DFT results

* dried amorphous SiO2 substrate with exposed, strained silicon sites and 1.4 × 10¹⁴ free OH groups per cm², F atom (bonded to B; one of 3 alike) of intact adsorbed BF3, coverage 0.69 per nm²: r2SCAN+rVV10 (remark: one small patch, and a learned potential made the glass; the surface is metastable, as it has a lower form; at best metastable, as a reacted form is lower) bond length F-B 1.37 Å, height above the adsorbate-free surface's top heavy atom 0.4 Å
* [MoO2(H3SiO4)2(H2O)2] species in an aqueous medium, distorted octahedral, singlet, ligand bound by 2 O, protonated at O ×6; ligand, in any protonation state: silicate: B3LYP-D4/C-PCM with no outer waters O-H bond length of the most positive H 0.970 Å, zero-point energy 398.6 kJ/mol, coordination number of Mo 6
* clean Mo(110), reaction MoO2Cl2 → MoO2Cl2* (between the inhibitors) at a full inhibitor layer of butanal (bound by butanal → C4H7O* + ½ H2; 5.9 per nm²), 1.54 nm² cell, gas at 10 Pa: transition-state theory on r2SCAN+rVV10 (remark: not checked against measurements; from a constrained structure, not a true saddle; other bonds change too; the top may be a constrained point on the way into the layer; with estimated vibrations) log10 of the reverse rate constant in s⁻¹ (400 °C) -6.3
* 8-formula-unit anatase TiO2 supercell with 1 Hf substituted for Ti, stress-free, space group P-42m: PBEsol (remark: not checked against measurements) lowest zone-center optical phonon (24-atom cell, no LO-TO splitting) 57 cm-1, highest zone-center optical phonon (24-atom cell, no LO-TO splitting) 844 cm-1
* amorphous HfO2 bearing 6.7 OH groups per square nanometer, C atom (bonded to 2 O and C) of intact adsorbed acetic acid, coverage 0.84 per nm²: PBEsol ΔSCF on r2SCAN+rVV10 geometries (remark: not checked against measurements; one small patch, and a learned potential made the glass; less sure, as electrons probably drifted into a level that the hole pulls down) core-level C 1s binding-energy shift (relative to C bonded to 2 O and C in gaseous AcOH) -1.44 eV
* Cu(111) whose terrace holds 1.1 Cl atoms per nm², etch step *Cu + *Cl → CuCl(g) (the Cu is an adatom, and takes Cl from the terrace), 0.88 nm² cell: r2SCAN+rVV10 (remark: not checked against measurements; a higher saddle may lie on the way) activation barrier 0.14 eV, reverse barrier (from the adsorbed products) 0.20 eV, overall barrier (largest rise from any state to a later one, desorption included) 2.91 eV
* gaseous Bi(SH)2, name: bis(sulfanyl)bismuth: PBE0-D3(BJ)//ωB97X-D3(BJ) (remark: not checked against measurements) vertical ionization energy 7.62 eV, adiabatic ionization energy 7.28 eV, vertical electron affinity 1.60 eV, adiabatic electron affinity 1.93 eV, anion vertical detachment energy 2.07 eV
* single Zn atom on suspended single-layer 1T-HfS2 with one V_S in the top face: RPBE on r2SCAN+rVV10 geometries (remark: not checked against measurements) barrier to pass through the sheet from where it lands (from above) 2.27 eV, barrier to pass through the sheet from where it lands (from below) 1.71 eV
* gaseous tetrachlorooxomolybdenum (MoOCl4), Cl atom (bonded to Mo; one of 4 alike), isolated molecule: RPBE ΔSCF on r2SCAN+rVV10 geometries (remark: its lab check passed, but lacked some of these elements) core-level Cl 2p3/2 binding energy (from the vacuum level, calibrated to one measured line) 205.68 eV, core-level Cl 2p3/2 binding-energy shift (relative to Cl bonded to H in gaseous HCl) -1.71 eV
* the gas-phase addition Ta((CH3)3CN)(N(CH3)2)3 + H2O → Ta((CH3)3CNH)(N(CH3)2)3(OH): ωB97X-D3(BJ) H-O distance (broken bond, in the product) 3.67 Å, H-O Mayer bond order (broken bond, in the product) 0.00, Ta-O distance (new bond in the product) 1.99 Å, Ta-O Mayer bond order (new bond in the product) 1.07, H-N distance (new bond in the product) 1.01 Å, H-N Mayer bond order (new bond in the product) 0.91
* HfF4(100), reaction Hf(NMe2)* + 3 F* → Hf vacancy + HfF3(NMe2)(g) at a top Hf atom (originally bonded to 6 F), 1.52 nm² cell: ωB97M-V//r2SCAN+rVV10 (remark: not checked against measurements) desorption energy of the etch product 4.09 eV
* gaseous FeCl3⁺, cation of: iron trichloride: ωB97M-V//ωB97X-D3(BJ) (remark: a ground state's spin is unsure; spin-contaminated) ground-state spin multiplicity 5
* a-InGaZnO (In:Ga:Zn = 4:2:3), O atom (neighbours Ga at 1.83 Å (which has 4 O), Zn at 2.11 Å (5 O), In at 2.18 Å (5 O), In at 2.32 Å (5 O); 3.04 Å from the defect) at an O vacancy holding one H (charge -1; as H on metal; the missing O was bonded to 2 In and 1 Zn; nearest metals In at 1.7 Å, In at 2.1 Å, Zn at 2.1 Å, In at 3.4 Å and In at 3.5 Å): r2SCAN ΔSCF (remark: not checked against measurements; a learned potential made the glass; metals trap two of the electrons, and in HSE06 such forms are almost never as stable as charge +1; without the cell's charged background, about 0.2 eV higher per unit of positive charge) core-level O 1s binding-energy shift (relative to its element's mean in the defect-free film) -0.22 eV
* In-Zn-O in the amorphous phase (In:Zn at. ratio 1:2), Zn atom (bonded to 4 O; 3.55 Å from the defect) at an O vacancy (charge 0; the missing O was bonded to 2 In and 2 Zn; nearest metals Zn at 1.7 Å, In at 1.8 Å, In at 2.1 Å, Zn at 2.9 Å and Zn at 3.5 Å): r2SCAN (remark: not checked against measurements; a learned potential made the glass; it may ionize in a larger cell; with the core hole its sign may differ) initial-state Zn 1s binding-energy shift (relative to its element's mean in the defect-free film) 0.06 eV, initial-state Zn 1s binding-energy shift (relative to the same atom without the defect) -0.08 eV
* NH2/NH-terminated a-Si3N4 (4.3 NH2 nm⁻², 4.3 NH nm⁻²), etch step (*N)3SiF + HF(g) + NH3(g) → (*N)2SiF2 + *NH + NH3(g) (HF breaking the Si-N back bond, with NH3 as the proton's relay), at the Si that starts bonded to F at 1.61, N at 1.74, N at 1.74 and N at 1.75 Å, whose 1.74 Å bond breaks, 1.16 nm² cell: r2SCAN+rVV10 (remark: one patch of a glass that a learned potential made; one site of one small amorphous model; the surface is metastable, as it has a lower form) highest occupied level of the slab (before the step, relative to vacuum) -4.72 eV, lowest unoccupied level of the slab (before the step, relative to vacuum) -0.86 eV
* Ge–Si bond oxidation by aqueous HO2⁻ in the Ge(OSiH3)(SiH3)2-SiH3 cluster model of native-oxide-covered SiGe, 3 further explicit waters, etchant at 1 mol/L, multistep oxidation: PBE0-D3(BJ)/SMD//B3LYP-D4 (remark: this method missed its lab check; ωB97M-V's barriers for Ge and SiGe are far above those from measured etch rates) Gibbs energy barrier at 25 °C (largest rise from the reactants or any minimum reached first) 25.7 kJ/mol, log10 of the Eyring rate per bond in s⁻¹ (25 °C, 1 mol/L of etchant) 8.3